Simulation summary

Compound; Space group; Case; Theory; Remark; Vertical emission energy for recombination of a conduction band electron with the defect in charge state +1 [eV]; Vertical optical ionization energy, electron to the conduction band, initial charge state 0 [eV]; Vertical emission energy for radiative hole capture at charge state 0 [eV]; E_opt (vertical), hole photoionization to the valence band from charge +1 [eV]
o-hafnium oxide; No. 29; oxygen-site vacancy (VO), on the O site with 4 Hf neighbours at a mean 2.18 Å, net spin 1 μB at charge +1 and 0 μB at charge 0, in a metastable form at charge +1; HISS; such values missed their lab check; 1.36; 3.56; 3.41; 5.61